Computed values

Task: estimate the LDA result for K2NiF4-type Rb₂MgF₄ ([100] axis strained uniaxially by +3%).
Answer: average volume per atom 15.4 Å³ per atom

Q: What does BEEF-vdW give for CaCdLaAg intermetallic (#99)?
A: The near-Fermi-level density of states (DOS, window half-width ≈ 0.2 eV) is 0.880 states/eV per atom and the mean carrier speed at the Fermi energy is 3.201 10⁵ m/s.

Q: What does PBEsol give for La2LuAlO6 (P21/c)?
A: The softest optical mode frequency at q = 0 (negative if unstable) is 84.82 1/cm, the mean electronic dielectric constant ε∞ is 4.803 and the static refractive index n(0) averaged over directions is 2.192.

Q: What does r2SCAN+D3(BJ)-ATM give for BaAl₂SiSe₆ (#1)?
A: The electron effective mass is 0.43 m_e.